Computed values

Task: estimate the hybrid DFT (HSE06) result for Cs2HAuCl6 [I4/mmm, #139] (remark: doubtful).
Answer: harmonic mean of the directional hole effective masses 2.127 mₑ

Task: estimate the r2SCAN+D3(BJ) result for SeO2Cl2 [Fdd2, #43] (under 4 GPa) (remark: doubtful).
Answer: harmonic mean of the directional hole effective masses 2.633 mₑ

Q: What does DFT (PBEsol) give for Cs2LiIrO6 [Fm-3m, #225] (remark: doubtful)?
A: The harmonic mean of the directional hole effective masses is 6.185 mₑ.

Q: What does mBJ give for C12H14Cl2P2O8 [P-1] (remark: doubtful)?
A: The harmonic mean of the directional hole effective masses is 4.275 mₑ.